{"formula": "bilayer of GaSe-type Ga2SSe (Se-Ga-Ga-S from the bottom) on ZrS2 in AbC BaaB stacking", "case": "bottom-up stacking notation, uppercase anions, strained into a commensurate 1×1 cell", "xc": "optB86b-vdW", "remark": "not checked against measurements; sensitive to the choice of valence shells", "energy relative to AbC AccA stacking [meV per unit cell]": 16.59, "vertical distance between the nearest atomic planes of adjacent layers [angstrom]": 3.157}
{"formula": "an antiparallel bilayer of GaSe-type AlSe on SnS2 with its upper layer shifted 1/6 of the cell's long diagonal from AbC CbbC stacking", "case": "sites lettered from the bottom, anions in capitals, strained to a common lattice, AbC AccA is at 1/3", "xc": "r²SCAN+rVV10", "remark": "not checked against measurements", "energy relative to AbC AccA stacking [meV per unit cell]": 43.06, "vertical distance between the nearest atomic planes of adjacent layers [angstrom]": 3.580, "Δφ (electrostatic potential in vacuum, above minus below) [mV]": 43.4}
{"formula": "bilayer of GaSe-type Ga2SeTe (Se-Ga-Ga-Te from the bottom) on ZrSe2 in AbC CbbC stacking", "case": "bottom-up stacking notation, uppercase anions, strained into a commensurate 1×1 cell", "xc": "rev-vdW-DF2", "remark": "not checked against measurements; rough, as the gap is nearly or fully closed; sensitive to the choice of valence shells", "energy relative to AbC AccA stacking [meV per unit cell]": 77.54, "vertical distance between the nearest atomic planes of adjacent layers [angstrom]": 3.714}
{"formula": "bilayer of GaSe-type Ga2SSe (S-Ga-Ga-Se from the bottom) on PtSe2 with its upper layer shifted 7/12 of the cell's long diagonal from AbC CbbC stacking", "case": "A/B/C positions listed from the lowest plane, anions capitalized, commensurate cell from straining to a common lattice, AbC AccA is at 1/3", "xc": "r²SCAN+rVV10", "remark": "not checked against measurements", "energy relative to AbC AccA stacking [meV per unit cell]": 6.41, "vertical distance between the nearest atomic planes of adjacent layers [angstrom]": 3.206, "Δφ (electrostatic potential in vacuum, above minus below) [mV]": 294.2}